First-principles data

We ran rev-vdW-DF2 on TiF2* → TiF* + F* on N/Ti-terminated TiN(100) (remark: this method puts whole depositions too far uphill) and found that its reaction energy at infinite separation of the adsorbed species is 1.51 eV.